First-principles data

We ran DFT-r2SCAN on PdIn6 (P4/mmm, #123) and found that its electronic density of states near the Fermi level (within about 0.4 eV) is 0.429 states/eV per atom.